Simulation summary

1. triclinic ZnFePO5 (P-1), neutral V(Fe) (site 2 of 2), cell size N_atoms = 32: r²SCAN+rVV10 net spin moment of the cell 4 μB, largest spin moment on one atom 3.265 μB
2. rhombohedral InCr3VTe8 (R3m), neutral Cr(Te) (next to 2 Cr and 1 V), cell size N_atoms = 26: HSE06 net spin moment of the cell 27.99 μB, largest spin moment on one atom 3.991 μB
3. trigonal SrNi2F6 (P-31m), Fe(Ni), 1 of 6 replaced: r²SCAN+rVV10 net spin moment of the cell 14 μB, largest spin moment on one atom 3.600 μB
4. Sc2O2ClBr, Te(Br) in a sheet, 1 of 4 replaced: BLYP net spin moment of the cell 1 μB, largest spin moment on one atom 0.433 μB
5. AlPO4 (Cmcm), Sn substituting for P, 1 in 8: LDA net spin moment of the cell 1.001 μB, largest spin moment on one atom 0.254 μB
6. orthorhombic HMnOCl (Cmc21), neutral V(O), cell size N_atoms = 32: r2SCAN net spin moment of the cell 0.000 μB, largest spin moment on one atom 4.393 μB
7. double perovskite MgLa2GeO6, Sb(Mg), 1 of 7 replaced: r²SCAN+rVV10 net spin moment of the cell 1 μB, largest spin moment on one atom 0.142 μB
8. CaCoOS (Cmc21), neutral H interstitial, 32-atom cell: Hartree-Fock net spin moment of the cell 1 μB, largest spin moment on one atom 2.724 μB
9. orthorhombic MgCoF4 (Cmmm), O(F) (next to 1 Co and 2 Mg), 6.25% O doping, +1% biaxial strain in the (001) plane ({001} in the parent tetragonal cell): WC net spin moment of the cell 13 μB, largest spin moment on one atom 2.844 μB
10. trigonal CeTi2O6 (P-31m), neutral F(i), cell size N_atoms = 27: N12 net spin moment of the cell 1 μB, largest spin moment on one atom 0.464 μB
11. tetragonal YCu2BiO2Se2 (P4mm), Ti(Y), 1 of 4 replaced: PBEsol+SOC (remark: doubtful: the moment doesn't fit the electron count, so bands are partly filled on this k-mesh) net spin moment of the cell 0.842 μB, largest spin moment on one atom 0.668 μB, largest orbital moment on one atom, in size 0.003 μB
12. K2NaIrCl6 (I4/m), S substituting for Cl (2-fold site), 1 in 18: r2SCAN net spin moment of the cell 1 μB, largest spin moment on one atom 0.345 μB
13. zincblende CdTe, Nb(Cd), x_Nb = 25%: r2SCAN net spin moment of the cell 2.969 μB, largest spin moment on one atom 2.000 μB
14. tetragonal MgCdZn2Te4 (I-4), vanadium atom occupying a Zn lattice site (site 1 of 2), 1 of 8 replaced: r²SCAN+rVV10 net spin moment of the cell 3 μB, largest spin moment on one atom 2.682 μB
15. tetragonal Cs2ReFBr5 (I4mm), neutral V(Cs), cell size N_atoms = 36: r²SCAN+D3(BJ)-ATM (remark: not the ground state) net spin moment of the cell 11 μB, largest spin moment on one atom 1.483 μB
16. monoclinic Rb4K2Fe2O5 (Cm), neutral V(O) (site 2 of 3), cell size N_atoms = 26: PBEsol net spin moment of the cell 2 μB, largest spin moment on one atom 2.968 μB
17. scheelite CaWO4, Ru(Ca), 1 of 8 replaced: optPBE-vdW net spin moment of the cell 4.001 μB, largest spin moment on one atom 3.271 μB
18. monoclinic FePtSb6 (C2/m), Ir(Pt), 1 of 4 replaced: SCAN (remark: doubtful: the moment doesn't fit the electron count, so bands are partly filled on this k-mesh) net spin moment of the cell 0.750 μB, largest spin moment on one atom 1.092 μB
19. monoclinic Zn2Sn2NAs3 (C2), Ge(As) (site 1 of 2), 1 of 12 replaced: r2SCAN net spin moment of the cell 0.994 μB, largest spin moment on one atom 0.235 μB
20. hexagonal BaCeN2 (P63/mmc), neutral V(N), cell size N_atoms = 32: PBEsol (remark: doubtful: the moment doesn't fit the electron count, so bands are partly filled on this k-mesh) net spin moment of the cell 0.501 μB, largest spin moment on one atom 0.061 μB
21. monoclinic Ba2CaSnSe4 (P2/m), Bi(Se) (next to 3 Ba, 1 Ca and 2 Sn), 1 of 16 replaced: PBEsol net spin moment of the cell 1 μB, largest spin moment on one atom 0.196 μB
22. CdPbO3 (R-3), P substituting for O, 1 in 18: PBEsol (remark: doubtful: the moment doesn't fit the electron count, so bands are partly filled on this k-mesh) net spin moment of the cell 0.832 μB, largest spin moment on one atom 0.367 μB
23. NiSe2O5 (C2/c), neutral O vacancy (site 2 of 3), 32-atom cell: r²SCAN+rVV10 net spin moment of the cell 0.000 μB, largest spin moment on one atom 1.696 μB
24. KHBr2 (I4/mcm), S substituting for Br, 1 in 16: TASK net spin moment of the cell 1 μB, largest spin moment on one atom 0.553 μB
25. Bi2Sb2STe5 (Cm), neutral Sb-on-Te antisite (site 5 of 5), 30-atom cell: PBEsol+D3 (remark: doubtful) net spin moment of the cell 0.002 μB, largest spin moment on one atom 0.000 μB
26. MgCd3S3Se (P1), Cu substituting for Cd (next to 3 S and 1 Se), 1 in 12: LDA net spin moment of the cell 1 μB, largest spin moment on one atom 0.313 μB
27. rhombohedral CdHg3Se3Te (R3m), As(Te), 1 of 4 replaced: optPBE-vdW (remark: doubtful) net spin moment of the cell 0.011 μB, largest spin moment on one atom 0.001 μB
28. tetragonal Zr3SiO8 (I-42m), neutral V(Zr) (4-fold site), cell size N_atoms = 24: BLYP net spin moment of the cell 4 μB, largest spin moment on one atom 0.695 μB
29. 3R-LaCuO2, Be(Cu), x_Be = 12.5%: PBEsol (remark: doubtful: the cell isn't fully relaxed) net spin moment of the cell 0.792 μB, largest spin moment on one atom 0.012 μB
30. stannite-type CuMn2InSe4 (I-42m), neutral Cu-on-Mn antisite, 32-atom cell: PBEsol net spin moment of the cell 4 μB, largest spin moment on one atom 4.025 μB
31. Cd2SeTe (Pmm2), neutral Cd vacancy (site 1 of 6), 24-atom cell: MS-B86bl (remark: doubtful: the moment doesn't fit the electron count, so bands are partly filled on this k-mesh) net spin moment of the cell 1.482 μB, largest spin moment on one atom 0.173 μB
32. trigonal Cd2HgSeTe2 (P3m1), neutral V(Hg) (site 1 of 2), cell size N_atoms = 36: r²SCAN0 (remark: doubtful) net spin moment of the cell 0.000 μB